At the DFT (PBEsol) level, Hf2 Sc9 Zr1 (Immm) shows a lowest optical phonon at the zone centre (negative if imaginary) of 76.05 cm⁻¹. According to r2SCANh, Br1 Ca4 I1 N2 (R-3m) has a theoretical band gap of 3.4 eV. According to G0W0+BSE, Ge1 N8 Si5 (F-43m) (under 2 GPa) has a refractive index at 589 nm with excitons of 2.273. According to DFT (r2SCAN), MgCd2HgS4 (I-42m) has a formation energy of -0.9 eV/atom.